Calculated properties

Within r²SCAN+rVV10, oxygen vacancy near the SiO$_2$/Si(001) interface (5.9 Å into the amorphous SiO2 from interface 1, total charge 0, reaction: Si-Si + HCl → Si-Cl + H-Si) (remark: one path at one site in one model; may include a change elsewhere in the stack; not checked against measurements) is found to have an initial-state energy on the reaction path, measured from the bare neutral site and isolated HCl of 0.08 eV, a transition-state energy relative to the isolated neutral site and gas-phase HCl of 2.03 eV and an energy of the final state with respect to the neutral site plus free HCl of 0.50 eV.

Within HSE06, a regular Ga-O bond near the interface of amorphous SiO2 on β-Ga2O3(-201) (0.0 Å into the β-Ga2O3 from interface 1, total charge 0, reaction: Ga-O + HCl → Ga-Cl + H-O) (remark: one path at one site in one model; the bonds that change differ from those named; not checked against measurements) is found to have an initial-state energy on the reaction path, measured from the bare neutral site and isolated HCl of 0.69 eV, a transition-state energy relative to the isolated neutral site and gas-phase HCl of 2.08 eV and an energy of the final state with respect to the neutral site plus free HCl of 0.46 eV.

Within RPBE, an O vacancy near the interface of SiO2 on Si0.5Ge0.5(001) strained to Si (0.9 Å into the Si0.5Ge0.5 from interface 1, total charge 0, reaction: Si-Si + HCl → Si-Cl + H-Si) (remark: one path at one site in one model; not checked against measurements) is found to have an initial-state energy on the reaction path, measured from the bare neutral site and isolated HCl of 1.40 eV, a transition-state energy relative to the isolated neutral site and gas-phase HCl of 2.00 eV and an energy of the final state with respect to the neutral site plus free HCl of 0.36 eV.

Within r²SCAN+rVV10, a near-interface Si-O bond (regular, non-defective) in SiO$_2$ on polar-face GaN (1.3 Å into the amorphous SiO2 from interface 1, the Ga face, (0001), of GaN against SiO2, total charge 0, reaction: among the atoms of Si-O + HCl, a step that breaks O-H and forms O-H) (remark: one path at one site in one model; not checked against measurements) is found to have an initial-state energy on the reaction path, measured from the bare neutral site and isolated HCl of -1.58 eV and an energy of the final state with respect to the neutral site plus free HCl of -1.78 eV.